Computed values

HSE06 gives Fe on Ga's site in InGaZnO4 (P2/m) (Ga and Zn ordered in rows, charge +1, spin 2, about Cs symmetry, nucleus: Zn with 4 O at 1.97 to 2.00 Å, 3.33 Å from the atom with the most spin, mean of 2 alike) (remark: the isotropic part lacks core polarization) an isotropic hyperfine coupling constant of ⁶⁷Zn of 1.48 MHz and a b(⁶⁷Zn) (hyperfine convention A∥ = a + 2b) of 0.29 MHz.